compound  space group  case  functional  remark  result  measured
LaCuO2  #194  (0001) plane strained biaxially by +0.5%  PET-MAD-S 1.6 (machine-learned potential)  -  orientation-averaged phonon thermal conductivity at 300 K 12.07 W m-1 K-1; lattice thermal conductivity κ_⊥ (normal to c) at 300 K 10.72 W m-1 K-1; κ_L along the c axis at 300 K 14.79 W m-1 K-1; mean κ_lat of the monoisotopic crystal at T = 300 K 12.12 W m-1 K-1  -
chalcopyrite BeSiN2  I-42d  +1% biaxial strain in the (110) plane  hybrid DFT (HSE06)  -  theoretical band gap 4.89 eV  -
Ca2Pt2Ga  #71  -  WC  doubtful: it includes the strain energy of another functional's geometry  E_f -0.97 eV atom⁻¹  -
TaMoSSe3  P3m1  -  HSE06+D3(BJ)  -  N(E) within ~0.2 eV of E_F 0.340 states/eV per atom  -
K2PbGeBr6  #146  P = 1.5 GPa  hybrid DFT (HSE06)  -  relative volume change -10.26 %  -
TiSiC2  #156  P = 9 GPa  PET-OMAD-S (machine-learned potential)  -  orientation-averaged phonon thermal conductivity at 300 K 56.26 W m-1 K-1; lattice thermal conductivity κ_⊥ (normal to c) at 300 K 68.87 W m-1 K-1; κ_L along the c axis at 300 K 31.05 W m-1 K-1; mean κ_lat of the monoisotopic crystal at T = 300 K 58.89 W m-1 K-1  -
CdPbTe2  R-3m  -  DFT-PBEsol  -  E_f -0.31 eV atom⁻¹  -
KAg2Sb  #225  -  DFT (r2SCAN)  -  atomic volume 23.6 Å3/atom  -
ordered Sc0.8Ga0.2N  #71  -  DFT-PBEsol  -  CBM effective mass 0.27 m₀  -
Y3ScC2Te2  #156  -  PET-OMat-S (machine-learned potential)  -  VRH shear modulus G 58.97 GPa; E_VRH 144.7 GPa; single-crystal elastic constant C11 158.3 GPa; single-crystal elastic constant C12 47.96 GPa; single-crystal elastic constant C13 53.03 GPa; single-crystal elastic constant C33 172.0 GPa  -
Mn2N (dimanganese nitride)  #194  P = 2 GPa  DFT (r2SCAN)  -  atomic volume 8.5 Å3/atom  -
Zr3Nb3N4  #155  -  r2SCAN+SOC  -  atomic volume 13.4 Å3/atom  -
ordered Ga0.5Al0.5P  #160  (0001) plane strained biaxially by +0.75%  r2SCAN+D3(BJ)  -  strain energy E_s 1.410 meV per atom; avg. in-plane stress (+ = tension) 1.532 GPa  -
ordered SrMg0.5Zn0.5  #123  -  HISS  -  single-crystal elastic constant C13 16.87 GPa; single-crystal elastic constant C33 25.60 GPa; single-crystal elastic constant C44 20.25 GPa; Poisson's ratio (Voigt–Reuss–Hill average) 0.233; longitudinal sound speed in the polycrystalline material 3.480 km s⁻¹; isotropic aggregate V_S 2.053 km s⁻¹  -
B2NP  #115  -  GW (G₀W₀@PBE)  -  theoretical band gap 1.26 eV  -
bixbyite-type aluminum(III) oxide  -  -  BLYP  -  theoretical smallest valence-to-conduction band gap at the same k-point 5.850 eV  Al2O3 (α (sapphire), R-3c): band gap 8.8 eV